Simulation summary

formula, space group, case, theory, remark, only stable charge state [e]
galena (PbS), Fm-3m, substitutional selenium impurity at the sulfur site (SeS), HSE06, this method missed its lab check, 0.00
α-Bi2Se3, -, Al dopant on a Bi site, DD-RSH-CAM, a further charge may be stable; this method missed its lab check, 0.00
Al2SbAs, P-4m2, "substitutional gallium impurity at the aluminum site (GaAl), atomically ordered alloy", DD-RSH-CAM, -, 0.00
luzonite Ga3AlAs4, P-43m, "interstitial K, an ordered alloy", r2SCAN with HSE06 band edges, the carriers may be the host's own; a lower state may be missing; a further charge may be stable, 1
Zn4SeS3, P-43m, "substitutional cadmium impurity at the zinc site (CdZn), atomically ordered alloy", DD-RSH-CAM, a further charge may be stable, 0.00
wurtzite CdSe, P63mc, Sr on Cd's site, HSE06, a further charge may be stable, 0.00
InSb, -, substitutional vanadium impurity at the indium site, HSE06, this method missed its lab check, 0.00
rutile MgF2, -, interstitial argon atom (Ar_i), r2SCAN with HSE06 band edges, a lower state may be missing; a further charge may be stable, 0.00
GaP, -, substitutional scandium impurity at the gallium site (ScGa), r2SCAN with HSE06 band edges, -, 0.00
AlGa3P4, P-43m, "substitutional indium impurity at the aluminum site (InAl), atomically ordered alloy", DD-RSH-CAM, -, 0.00
wurtzite CdS, -, substitutional strontium impurity at the cadmium site (SrCd), r2SCAN+rVV10 with HSE06 band edges, a further charge may be stable, 0.00
Al4Sb3As, P-43m, "Er on Al's site, an ordered alloy", HSE06, -, 0.00
Al8SbAs7, F-43m, "substitutional bismuth impurity at the antimony site (BiSb), atomically ordered alloy", r2SCAN with HSE06 band edges, -, 0.00